Simulation summary

[r²SCAN+SOC] Ba₂CuGa₇ (Cmm2, no. 35), substitutional In impurity at the Ga site (In(Ga)) (site 2 of 5), 1 of 21 replaced (remark: doubtful: it includes the strain energy of another functional's geometry): energy of substitution = 0.15 eV
[HSEsol] YPd₂Si₂, (100) film, thickness t ≈ 8 Å: WF = 4.39 eV
[r2SCAN] SrAgCrTe₃ (P2₁/m, no. 11), (010) surface, film thickness 4.2 Å: WF = 4.78 eV
[PBEsol] SrIrSi (P4/nmm): C33 = 24.96 GPa, C44 = 29.60 GPa, Poisson's ratio from the Hill-averaged bulk and shear moduli = 0.160, polycrystalline longitudinal sound velocity = 3.595 km s⁻¹, transverse acoustic velocity v_T in polycrystalline form = 2.288 km s⁻¹, elastic Debye temperature θ_D = 262.9 K
[r2SCAN] Ga₆AlAsSb₆ (R3m, no. 160), neutral O in an interstitial position (Oᵢ), 42-site supercell, all Δμ = 0 relative to the elemental phases: E_f = -2.40 eV
[optB88-vdW] Mg4La2PtCu (Amm2), Zn substituting for Cu, 1 in 4 (remark: doubtful: it includes the strain energy of another functional's geometry): energy of substitution = -0.03 eV
[HSE06+D3(BJ)] CdI2-type TiTe₂: N(E) within ~0.4 eV of E_F = 0.322 states/eV per atom
[HSE06] Cs2TlCl5 (I4mm), (100) surface, 15.4 Å film: surface energy γ = 0.08 J/m2
[PBEsol] Co₄ZnGa₃ (P4/mmm, no. 123), (110) surface, film thickness 4.0 Å: surface energy γ = 1.87 J/m2
[r2SCAN] Al₆As₅Sb (P4̄m2, no. 115), substitutional Te impurity at the As site (Te(As)) (site 3 of 3), 1 of 20 replaced: lattice constant a = 4.092 Å, cell parameter along the c axis = 17.27 Å, avg. dopant–NN distance (4 neighbors) = 2.702 Å, relative change in volume per atom = 0.842 %
[HSE06] Y₅Bi₄S (I4/m, no. 87), (110) surface, film thickness 20.4 Å: theoretical band-gap energy = 0.00 eV
[HSE06] Ta₂Cr (I4/mmm, no. 139), (001) surface, film thickness 9.7 Å (remark: doubtful: it includes the strain energy of another functional's geometry): surface energy γ = 2.47 J/m2
[HSE06] Pt9Pd2Sb (P4/mmm), neutral Pd vacancy, 24-atom cell, from the pure elements (remark: doubtful: it includes the strain energy of another functional's geometry): E_f = 0.88 eV
[HISS] MgLaNO (Pca2₁, no. 29), (100) surface, film thickness 8.5 Å: electron affinity (EA) = 1.35 eV
[r2SCAN] Zr₂PdS₄ (I4₁/amd, no. 141), neutral Zr antisite on the Pd site (Zr(Pd)), calculated in a cell of 28 atoms: theoretical highest occupied to lowest unoccupied eigenvalue gap = 0.000 eV
[PET-OMat-S (machine-learned potential)] HfTa₃Mn₂Au₁₈ (I4mm, no. 107): frequency of the highest optical mode at Γ in the computed cell = 133.5 1/cm, ΔE_mix vs. P4/mmm Hf₂MnAu₉ and P4/mmm Ta₂MnAu₉ = -1.270 meV per atom